Simulation summary

| Crystal | Case | Method | Remark | ε(+4/+3) − E_VBM, a-InGaZn4O7 [eV] | ε(+3/+2) − E_VBM, a-InGaZn4O7 [eV] |
|---|---|---|---|---|---|
| silver interstitial close to the amorphous HfO2/amorphous InGaZn4O7 interface | on the amorphous InGaZn4O7 side of interface 2 at 3.7 Å, 4 O neighbours in the +5 state and 3 O + 3 Zn in the +1 state | HISS | one site in one model; a metastable level in HSE06; includes a wider rearrangement of the stack; involves a charge at which the stack's own anions bond to each other; the defect moves or rebonds away from this site; its depth differs with its charge | 1.10 | 2.09 |